Ba3P6O6N8 (space group P-3)
functional: hybrid DFT (HSE06)
E$_{f}$: -1.69 eV per atom

Ho$_{6}$CoTe$_{2}$ (space group #38)
functional: DFT (r2SCAN)
E$_{f}$: -0.73 eV per atom

Pb3V2O8 (space group P21/c)
functional: hybrid DFT (HSE06)
E$_{f}$: -1.92 eV per atom
measured: formation enthalpy = -2374 kJ/mol (298 K)

Zr$_{2}$TaTe$_{6}$ (space group #12)
functional: r2SCAN+D4
E$_{f}$: -0.82 eV per atom

Cu$_{2}$GaAlS$_{4}$ (space group #82)
functional: DFT (r2SCAN)
E$_{f}$: -0.84 eV per atom

HfZrO$_{4}$ (space group #14)
functional: SCAN
E$_{f}$: -3.73 eV per atom

NaNiPt$_{2}$O$_{6}$ (space group #12)
functional: DFT (r2SCAN)
E$_{f}$: -0.97 eV per atom

HgZn$_{7}$Ge$_{8}$Te$_{8}$O$_{48}$ (space group #149)
functional: r2SCANh
E$_{f}$: -1.40 eV per atom